Simulation summary

- Ag2NiF8 (space group No. 14): r2SCAN+U mean atomic volume 13 Å^3/atom
- Bi2Ti3(PO4)6 (space group No. 146): r²SCAN mean atomic volume 13 Å^3/atom
- C20H22N4O6 (space group No. 2): HSE06 calculated VBM–CBM gap 3.3 eV
- Rb2CrCl2F4 (space group I4/mmm): r2SCAN+U mh (∥ ab) 4.9 m0, hole effective mass along [001] 16 m0
- HfZrO4 (space group P-1): r2SCAN + SOC valence-band spin-splitting energy 0.00 meV, valence-band linear Rashba/Dresselhaus spin-splitting coefficient 0.00 eV Å, spin-orbit-induced spin splitting in the conduction band 0.00 meV, CB spin-splitting coefficient α 0.00 eV Å
- SrAgSn3 (space group No. 107): r²SCAN optical reflectivity R at 450 nm 60 %, optical reflectivity R at 550 nm 58 %, optical reflectivity R at 633 nm 54 %, optical reflectivity R at 650 nm 53 %
- ordered LaAgGe0.5Si0.5 (space group No. 156): r²SCAN Ge 4s orbital occupancy per atom 1.4, centre of gravity of the occupied Ge 4s states with respect to the Fermi energy -8.62 eV, Ge 4p orbital occupancy per atom 3.3, centre of gravity of the occupied Ge 4p states with respect to the Fermi energy -2.15 eV, Si 3p orbital occupancy per atom 3.3, centre of gravity of the occupied Si 3p states with respect to the Fermi energy -2.16 eV
- Mo2FeCo3 (space group No. 194): r²SCAN ε2^inter(0.5 eV) 99, ε2^inter(0.75 eV) 80, ε2^inter(1 eV) 58, ε2^inter(1.25 eV) 46, ε2^inter(1.5 eV) 39, ε2^inter(2 eV) 32
- Ca3Ni3Ga8 (space group No. 71): r²SCAN Ni 3d orbital occupancy per atom 8.9, centre of gravity of the occupied Ni 3d states with respect to the Fermi energy -1.75 eV, Ga 4s orbital occupancy per atom 1.2, centre of gravity of the occupied Ga 4s states with respect to the Fermi energy -6.61 eV, Ga 4p orbital occupancy per atom 2.4, centre of gravity of the occupied Ga 4p states with respect to the Fermi energy -3.14 eV
- Cu2RhF6 (space group No. 58): r2SCAN+U copper site moment 0.44 μB, rhodium site moment -0.04 μB
- Zr2AgAu2 (space group No. 127): r²SCAN bulk modulus 137 GPa
- Fe3Co3Ge2 (space group Pmmm): r²SCAN Vzz(Ge) 4.32 ×10²¹ V/m², Ge quadrupolar asymmetry parameter ηQ 0.46, unsigned quadrupole coupling constant (QCC) of Ge 20.5 MHz, highest-frequency Ge NQR line 3.36 MHz